DFT results

(101)-oriented Sr$_{4}$SnP surface (P4/mmm, tetragonal), thickness t = 13.1 Å by SevenNet-0 (machine-learned potential) -> surface energy 0.27 J/m²
(100)-oriented Fr$_{2}$RbNbTe$_{4}$ surface (I$\bar{4}$2m, tetragonal), thickness t = 18.4 Å by PET-MAD-S 1.6 (machine-learned potential) (remark: doubtful: the cells may differ in a second way, such as a distortion that only some of them made, so their differences needn't come from the stated change) -> surface energy 0.13 J/m²
(001)-oriented RhSn$_{4}$ surface (I4$_{1}$/acd, tetragonal), thickness t = 17.4 Å by PET-MAD-S 1.6 (machine-learned potential) -> surface energy 0.58 J/m²
(100)-oriented Ca$_{2}$BiF surface (P4/nmm, tetragonal), thickness t = 11.6 Å by HSEsol+SOC (remark: doubtful: it includes the strain energy of another functional's geometry) -> surface energy 0.64 J/m²
(001)-oriented wolframite-type gallium orthotantalate surface, thickness t = 9.9 Å by GGA-PBEsol -> surface energy 1.47 J/m²
(100)-oriented ordered Ga$_{0.2}$Al$_{0.8}$P$_{0.2}$As$_{0.8}$ surface (Imm2, orthorhombic), thickness t = 8.0 Å by SevenNet-0 (machine-learned potential) -> surface energy 0.62 J/m²
(010)-oriented Ag$_{4}$Al$_{5}$ surface (P$\bar{1}$, triclinic), thickness t = 8.5 Å by EAM (force field) -> surface energy 1.15 J/m²
(100)-oriented Sr$_{2}$TeH$_{2}$ surface (I4/mmm, tetragonal), thickness t = 12.3 Å by HSE06 hybrid DFT (remark: doubtful: it includes the strain energy of another functional's geometry) -> surface energy 0.85 J/m²
MgCN$_{2}$ (magnesium carbodiimide) (R$\bar{3}$m, rhombohedral), (11$\bar{2}$0) slab, thickness t = 8.2 Å by HSE06 hybrid DFT -> surface energy 0.69 J/m²
Ba2AuSe (Pmmn), (100) surface, 9.1 Å film by GGA-PBEsol -> surface energy 0.55 J/m²
(10$\bar{1}$0)-oriented ScV$_{2}$B$_{6}$ surface (P6/mmm, hexagonal), thickness t = 9.1 Å by HSE06 hybrid DFT (remark: doubtful: it includes the strain energy of another functional's geometry) -> surface energy 4.22 J/m²
(100)-oriented U$_{2}$Ni$_{2}$In surface (P4/mbm, tetragonal), thickness t = 11.2 Å by GGA-PBEsol (remark: doubtful) -> surface energy 1.75 J/m²
(010)-oriented YScO$_{4}$ surface (Cm, monoclinic), thickness t = 7.1 Å by vdW-DF3-opt1 (remark: doubtful: it includes the strain energy of another functional's geometry) -> surface energy 1.48 J/m²
CuIn2Se3Cl (Cm), (010) surface, 4.1 Å film by r2SCAN+D3(BJ)-ATM (remark: doubtful: it includes the strain energy of another functional's geometry) -> surface energy 0.42 J/m²
(100)-oriented SrCoSi surface (P4/nmm, tetragonal), thickness t = 7.7 Å by HSE06 hybrid DFT (remark: doubtful: it includes the strain energy of another functional's geometry) -> surface energy 1.23 J/m²
Sr2Ca2Mg (I4/mmm), (110) surface, 8.8 Å film by r2SCAN meta-GGA -> surface energy 0.47 J/m²
(10$\bar{1}$0)-oriented Hf$_{2}$Co$_{3}$Al surface (P6$_{3}$/mmc, hexagonal), thickness t = 13.0 Å by r2SCAN meta-GGA (remark: doubtful: the cells may be in different spin or electronic states, so their differences needn't come from the stated change) -> surface energy 2.67 J/m²
(100)-oriented Ag$_{5}$Cu$_{2}$ surface (C2/m, monoclinic), thickness t = 14.2 Å by HSE06 hybrid DFT (remark: doubtful: it includes the strain energy of another functional's geometry) -> surface energy 1.07 J/m²
(001)-oriented TaCo$_{2}$B$_{4}$ surface (Immm, orthorhombic), thickness t = 12.4 Å by r2SCAN+rVV10 -> surface energy 3.14 J/m²
(001)-oriented MoCoGe surface (Pnma, orthorhombic), thickness t = 13.9 Å by HSE06 hybrid DFT (remark: doubtful: it includes the strain energy of another functional's geometry) -> surface energy 2.45 J/m²
(001)-oriented Ba$_{2}$HfO$_{4}$ surface (I4/mmm, tetragonal), thickness t = 13.3 Å by MACE-MPA-0 (machine-learned potential) -> surface energy 0.52 J/m²
(010)-oriented AuAl surface (Pnma, orthorhombic), thickness t = 3.5 Å by HSE06 hybrid DFT (remark: doubtful: it includes the strain energy of another functional's geometry) -> surface energy 1.13 J/m²
(11$\bar{2}$0)-oriented RuPt$_{2}$Au surface (R$\bar{3}$m, rhombohedral), thickness t = 6.9 Å by PET-OMAD-S (machine-learned potential) -> surface energy 2.11 J/m²
(10$\bar{1}$1)-oriented Mg$_{3}$ZnAl$_{3}$ surface (P6$_{3}$/m, hexagonal), thickness t = 7.7 Å by PET-MAD-S 1.6 (machine-learned potential) -> surface energy 0.88 J/m²